r2SCAN on r2SCAN+rVV10 geometries run on isolated slab with 5 metal-atom layers built from bulk P21/c HfO2 in the (-111) orientation, each face losing 1 O per 44 Å² and gaining 2 F for every O lost (remark: not checked against measurements) finished: γ_surf (mean of both faces, relative to the crystal and free HF and H2O at 0 K) = 0.35 J m-2, relative energy ΔE with the bulk m-phase (P21/c) and isolated HF and H2O at 0 K as reference states = 94.3 meV per cation, formation energy of the F-substituted slab from the clean slab and HF with loss of H2O, per O replaced by 2 F (negative if favourable) = -2.490 eV, absolute difference in E_vac between the top and bottom surfaces = 0.00 eV